DFT results

reactant complex of the gas-phase reaction HfCp2Cl2 + Si(NH2)4 → Hf(NHSi(NH2)3)CpCl2 + CpH, singlet; second reactant: a molecular model of an amino group; surface modeled: silicon nitride by ωB97X-D3(BJ) -> H-C distance (bond that the reaction forms) 3.14 Å, H-C Mayer bond order (bond that the reaction forms) 0.00
the transition state of the gas-phase protolysis CoCp(CO)2 + CH3OH → Co(CH3O)(CO)2 + CpH, singlet path by ωB97X-D3(BJ) -> H-C distance (forming bond) 1.25 Å, H-C Mayer bond order (forming bond) 0.64
transition state of the gas-phase protolysis MoCp(CO)2(NO) + CH3OH → Mo(CH3O)(CO)2(NO) + CpH, singlet reaction channel by ωB97X-D3(BJ) -> H-C distance (forming bond) 1.32 Å, H-C Mayer bond order (forming bond) 0.56
gas-phase reaction CoCp(CO)2 + C6H5OH → Co(OC6H5)(CO)2 + CpH, second reactant: a molecular model of a phenolic hydroxyl; surface modeled: an oxidised carbon mask, or a resist by ωB97X-D3(BJ) -> H-C distance (new bond in the second product) 1.11 Å, H-C Mayer bond order (new bond in the second product) 0.92
gas-phase protonolysis TS for Al(C2H5)3 + CH3OH → Al(C2H5)2(CH3O) + C2H6, singlet reaction channel by ωB97X-D3(BJ) -> H-C distance (forming bond) 1.51 Å, H-C Mayer bond order (forming bond) 0.32
gas-phase protonolysis TS for Pt(CH3)2(CO)2 + HCl → Pt(CH3)Cl(CO)2 + CH4, singlet reaction channel by ωB97X-D3(BJ) -> H-C distance (forming bond) 1.34 Å, H-C Mayer bond order (forming bond) 0.41
gas-phase protonolysis TS for Co(CH2CHCH2)(CO)3 + CH3OH → Co(CH3O)(CO)3 + CH3CHCH2, triplet pathway by ωB97X-D3(BJ) -> H-C distance (forming bond) 1.46 Å, H-C Mayer bond order (forming bond) 0.49
product complex of the gas-phase reaction RuCp2 + Si(OH)(NH2)3 → Ru(OSi(NH2)3)Cp + CpH, singlet; second reactant: a molecular model of a silanol on nitride; surface modeled: silicon nitride by ωB97X-D3(BJ) -> H-C distance (bond that the reaction forms) 1.10 Å, H-C Mayer bond order (bond that the reaction forms) 0.90
prereaction complex for gas-phase formation of Ga(C2H5)2(HCOO) and C2H6 from Ga(C2H5)3 and HCOOH by protonolysis, total electron spin 0 by ωB97X-D3(BJ) -> H-C distance (bond that the reaction forms) 2.05 Å, H-C Mayer bond order (bond that the reaction forms) 0.08
protolysis transition state (Al(CH3)3 + (CH3)3CNH2 → Al((CH3)3CNH)(CH3)2 + CH4, gas phase), singlet reaction channel by ωB97X-D3(BJ) -> H-C distance (forming bond) 1.42 Å, H-C Mayer bond order (forming bond) 0.46
the transition state of the gas-phase reaction Al(CH3CH(CH3)O)(CH3)2 + SiH(OSiH3)3 → Al(Si(OSiH3)3)(CH3CH(CH3)O)(CH3) + CH4, singlet path; second reactant: a molecular model of a hydride; surface modeled: silica by ωB97X-D3(BJ) (remark: another of the model's groups binds in the highest saddle, which may lie too low) -> H-C distance (forming bond) 1.36 Å, H-C Mayer bond order (forming bond) 0.41
activated complex of the gas-phase reaction in which SiH2Cl2 silylates AlH(CH3)2 to yield AlH(SiHCl2)(CH3) and CH4, singlet reaction channel by ωB97X-D3(BJ) -> H-C distance (forming bond) 1.51 Å, H-C Mayer bond order (forming bond) 0.31
transition state of the gas-phase reaction Hf(CH3)2Cp2 + Si(OH)(NH2)3 → Hf(OSi(NH2)3)(CH3)2Cp + CpH, singlet path; second reactant: a molecular model of a silanol on nitride; surface modeled: silicon nitride by ωB97X-D3(BJ) -> H-C distance (forming bond) 1.39 Å, H-C Mayer bond order (forming bond) 0.50
the reactant complex of the gas-phase protolysis Ru(EtCp)(dmpd) + HCl → Ru(dmpd)Cl + EtCpH, singlet; EtCpH: 1-ethylcyclopentadiene, dmpd: 2,4-dimethylpentadienyl by ωB97X-D3(BJ) -> H-C distance (bond that the reaction forms) 2.61 Å, H-C Mayer bond order (bond that the reaction forms) 0.02